Calculated properties

## ScRhBr₆ (C2), on the lattice of RhAlBr6
HSE06+D3 results
remark: without LO-TO splitting
top zone-centre optical mode: 290 cm⁻¹